Simulation summary

PBEsol on HSE06 geometries run on ferroelectric orthorhombic HfO2, Mg-H pair (Mg_Hf–H_i), charge 0, spin 1/2, about C1 symmetry, nucleus: Hf with 7 O at 2.02 to 2.24 Å, 2.24 Å from the atom with the most spin (remark: this charge is never the stable one; the electron may be partly the host's own; the isotropic part lacks core polarization) finished: Hf-177 isotropic HFCC = -12.4 MHz, axial part (A∥ − A_iso)/2 of the ¹⁷⁷Hf hyperfine tensor = 0.05 MHz